DFT results

wurtzite GaN doped with 8.33% Lu on the cation sites, (0001) film, -3% biaxial strain, one Ga₄₄Lu₄N₄₈ SQS; r2SCAN+rVV10 (remark: this method missed its lab check); electronic dielectric constant in the basal plane 5.37; ε∞,∥ 5.73
reaction AlH3(N(CH3)3)* → AlH2(N(CH3)3)* + H* on Al/Sc-terminated Al3Sc(111) precovered with 6.9 Cl per nm², supercell area of 1.16 nm²; optB88-vdW//rev-vdW-DF2 (remark: the same calculation in rev-vdW-DF2 missed its lab check on clean surfaces' barriers; an adsorbed state may be short-lived; it may split as it lands); activation energy from the adsorbed reactant 0.30 eV
normal Ge–Ge bond close to the interface between a nitrided GeO₂ film and a (001)-oriented Ge substrate, 1.1 Å into the Ge from interface 2, total charge 0, reaction: among the atoms of Ge-Ge + H2O, a step that breaks Ge-Ge and O-H and forms Ge-H and Ge-H; r2SCAN meta-GGA (remark: one path at one site in one model; not checked against measurements); energy change of the reaction (products minus reactants) 0.92 eV
amorphous mixed oxide of indium, gallium and zinc in the atomic proportions 2:2:1, In atom (bonded to 5 O at 2.01 to 2.32 Å), non-defective cell, melt-quench realization 7; LAK on r2SCAN geometries (remark: such values missed their lab check, which had only other elements; a learned potential made the glass; the sign means little, as η is near 1); C_Q(¹¹⁵In) -245 MHz
α-cristobalite SiO2(101) with 4.9 single silanols per nm², C atom (in a molecule with no bond to the surface; bonded to H and 2 C; one of 3 alike) of intact adsorbed pyridine, coverage 0.61 per nm²; r2SCAN on r2SCAN+rVV10 geometries; Q_Bader of C (ground state) 0.07 e; final-state partial charge on C from Bader analysis, including the charge of the core hole -1.22 e; core-hole-induced increase in the adsorbate's Bader electron count (overestimates CT) 0.07; full span of initial-state C 1s XPS shifts within the set of like atoms (highest − lowest) 0.34 eV
YAl₃N₄ (Cm), aluminum-site hafnium, ordered compound, not a random alloy, Wyckoff site 2a, 4 × N at d_avg = 1.95 Å, Δμi = 0 for every element i (relative to the pure element); rev-vdW-DF2 with HSE06 band edges (remark: not checked against measurements); defect formation energy with EF halfway between the VBM and CBM -0.90 eV; ground-state defect charge for EF − EV = Eg/2 1 e
Si–O bond-breaking reaction in aqueous HF etching of As-doped oxide, modeled by the SiF₃-OAs(OH)₂ cluster, 3 additional explicit H₂O, etchant at 1 mol L⁻¹, associative reaction path; r2SCAN-D4/SMD//B3LYP-D4 (remark: this method missed its lab check); free energy of TS5 (Si-O bond breaking) at 25 °C with respect to the separated reactants 7.2 kJ mol⁻¹; G(product complex) − G(separated reactants) at 25 °C -19.4 kJ mol⁻¹
amorphous mixed oxide of indium, gallium and zinc in the atomic proportions 2:3:1, In atom (bonded to 5 O; 3.70 Å from the defect) at interstitial H (charge +1; as a hydroxyl; nearest metals Ga at 2.4 Å, Ga at 2.5 Å, Ga at 2.8 Å, Ga at 2.8 Å and In at 3.2 Å); r2SCAN meta-GGA (remark: such values missed their lab check, which had only other elements; a learned potential made the glass); C_Q(¹¹⁵In) -105 MHz; asymmetry ηQ of the quadrupole coupling tensor 0.69